[r²SCAN] Zn₂IrCa [Cmcm, orthorhombic]: Ir NQCC (absolute value) = 60.5 MHz, highest-frequency Ir NQR line = 33.3 MHz
[r2SCAN+rVV10 shifted to the HSE06 gap] C₁₆H₁₁OCl [P1, triclinic]: Vd = 7.5